Calculated properties

When Ba substituting for Sr in SrPd2As2 in I4/mmm (1 in 5) is calculated with PBE, the density of states within about 0.4 eV of the Fermi level is 0.471 states/eV per atom.